DFT results

transition-state theory on rev-vdW-DF2//r²SCAN+rVV10 (no better than guessing on published processes) gives the initial uptake of HfCl4 after the inhibitor tris(dimethylamino)(methyl)silane (100 Pa; a layer with a one-molecule gap in each cell wherever it stays) on bare W(110) versus amorphous Si3N4 with 4.3 NH2 and 4.3 NH per nm² (precursor at 10 Pa) (remark: this method missed its lab check on sticking probabilities; first steps on ideal surfaces, not a film's selectivity; one patch of a glass that a learned potential made; the slab has a lower form; this approach missed its lab check on selectivity; uptake on Si3N4 may be too high; uptake on W(110) may be too high) a base-10 logarithm of the uptake rate on W(110) relative to Si$_{3}$N$_{4}$ at 150 °C of 0.0, a base-10 logarithm of the uptake rate on W(110) relative to Si$_{3}$N$_{4}$ at 250 °C of 0.0 and a base-10 logarithm of the uptake rate on W(110) relative to Si$_{3}$N$_{4}$ at 350 °C of 0.0.